r²SCAN predicts that InSc₂Te (R3m, no. 160) has a volume of 25.6 A^3/atom.